{"compound": "amorphous InGaZnO₄ generated with a cooling rate of 270 K/ps", "system": "13 O atoms (those within 4 Å of the defect) at an O vacancy (charge +2; the missing O was bonded to 2 In and 1 Ga; nearest metals Ga at 2.1 Å, In at 2.4 Å, In at 2.8 Å, Ga at 3.5 Å and In at 3.8 Å)", "method": "r2SCAN", "remark": "not checked against measurements; a learned potential made the glass; includes a lasting rearrangement of the glass; without the cell's charged background, about 0.2 eV higher per unit of positive charge", "average initial-state O 1s core-level binding energy shift relative to the same atoms in the defect-free structure [eV]": 0.36}